compound; symmetry; system; functional; e²qQ/h of ²⁷Al [MHz]; atomic spin population (Voronoi partitioning) [electrons]
2H-aluminum nitride; -; Ti-for-Al substitution complexed with interstitial H (Ti_Al–Hᵢ), charge -1, spin 1/2, about Cs symmetry, nucleus: Al with 4 N at 1.85 to 1.91 Å, 3.22 Å from the atom with the most spin; DD-PBE0 on HSE06 geometries; -4.24; 0.005
α-alumina; No. 167; Hf-for-Al substitution complexed with a La-for-Al substitution (Hf_Al–La_Al), charge 0, spin 1/2, about C3 symmetry, nucleus: Al with 6 O at 1.82 to 1.99 Å, 2.89 Å from the atom with the most spin, mean of 3 alike; PBEsol on HSE06 geometries; 4.02; 0.003